Computed values

Calculations on a nearest-neighbor B_Si–V_C pair in 4H-carborundum [P63mc] (4H, charge state 0, S = 1/2, hexagonal C and quasi-cubic Si sites, approximately Cs symmetry) with PBEsol on HSE06 geometries yield a summed spin population Σρ(B) of 0.01 electrons, a summed spin population Σρ(C) of 0.28 electrons and a summed spin population Σρ(Si) of 0.71 electrons.
With HSE06 hybrid DFT, we obtain for a nearest-neighbor B_Si–V_O pair in alpha-quartz silicon(IV) oxide (0 charge state, S = 1/2, symmetry close to C1) a summed spin population Σρ(B) of 0.02 electrons, a summed spin population Σρ(O) of 0.26 electrons and a summed spin population Σρ(Si) of 0.72 electrons.
Calculations on a nearest-neighbor B_Si–Zn_Si pair in diamond cubic elemental silicon (0 charge state, S = 1/2, symmetry close to Cs) with DD-PBE0 on HSE06 geometries (remark: the ground state is unsure; probably depends on the cell's size) yield a summed spin population Σρ(B) of 0.01 electrons, a summed spin population Σρ(Si) of 0.89 electrons and a summed spin population Σρ(Zn) of 0.10 electrons.